Task: estimate the r²SCAN result for Ge substituting for Al (12-fold site) in TiPtAl5 (P4/mmm) (1 in 20).
Answer: lattice constant a 4.175 angstrom, lattice constant c 6.559 angstrom, mean dopant–neighbour distance over the 12 closest atoms 2.863 angstrom and change in cell volume per atom -0.003 %

Q: What does r2SCAN+D3(BJ) give for yttrium-site hafnium in Y6MoO12 (R-3, no. 148) (substitution level 1/12) (remark: doubtful: differences from other cells or methods may come from unequal k-meshes, smearings or other settings)?
A: The maximum site-projected spin moment is 0.598 μB.

Task: estimate the rSCAN result for infinite-layer CaFeO2 (P4/mmm, no. 123).
Answer: magnetic moment per atom 1.0 μ_B/atom

Q: What does PET-MAD-S 1.6 (machine-learned potential) give for Y3LuSi4 (Cm)?
A: The B_0 is 76 GPa.